| crystal | symmetry | method | result |
|---|---|---|---|
| Cu4Au4Al3 | I4/mmm | DFT (r2SCAN) | density of states at the Fermi energy 0.26 per eV per atom |
| GaNi3Ta2 | P6_3/mmc | DFT (r2SCAN) | N(E_F) with SOC 0.95 per eV per atom |
| Cs2SbAs2 | Fmmm | r2SCAN+rVV10 | As NQCC (absolute value) 140 MHz; highest As NQR frequency 74.2 MHz |
| InAlO3 | P63/mmc | hybrid DFT (HSE06) | calculated direct band gap 4.39 eV; calculated band gap with SOC 4.06 eV |
| Ba2SeCl2 | P-3m1 | hybrid DFT (HSE06) | calculated E_gap 4.3 eV |
| C12H6F4 | P-1 | r2SCAN+rVV10 shifted to the HSE06 gap | refractive index at 589 nm for light polarized at 21° to b 1.49; refractive index at 589 nm at 11° to the c axis 1.77; index of refraction at 43° to the a-axis for a wavelength of 589 nm 2.54 |
| AsTe | Fm-3m | r2SCAN+rVV10 | stiffness coefficient c11 146 GPa; stiffness coefficient c12 33.2 GPa; stiffness coefficient c44 11.2 GPa |
| CsPaB2O6 | Pmn21 | r2SCAN shifted to the HSE06 gap+SOC | refractive index in the long-wavelength limit 1.67; ε_inf 2.80; optical constant n at 589 nm 1.70; birefringence Δn at long wavelengths 0.025; 589 nm birefringence 0.028; constringence 46 |
| AgLa2LiO2S2 | P-4m2 | r2SCAN shifted to the HSE06 gap | real part of the refractive index at 589 nm with the electric field perpendicular to c 2.44; c-axis refractive index at 589 nm 2.39 |
| Dion–Jacobson Nb4Ca2NaRbO13 | - | DFT (r2SCAN) | Na NQCC (absolute value) 0.522 MHz; highest Na NQR frequency 0.261 MHz; electric field gradient V_zz at Ca 0.67 ×10²¹ V/m²; electric field gradient asymmetry η at the calcium nucleus 0.00; Ca NQCC (absolute value) 0.659 MHz; highest Ca NQR frequency 0.141 MHz |
| Ni3La4Ge | Pmm2 | DFT (r2SCAN) | per-atom electron population of the occupied La(5d) states 2.3; occupied La 5d band centre relative to E_F -1.82 eV; per-atom electron population of the occupied La(4f) states 0.2; occupied La 4f band centre relative to E_F -1.48 eV; per-atom electron population of the occupied Ni(3d) states 8.8; occupied Ni 3d band centre relative to E_F -1.85 eV |
| Al2Ir2La | P4/nmm | DFT (r2SCAN) | interband ε_2 at 3 eV 17; interband ε_2 at 5 eV 6.8 |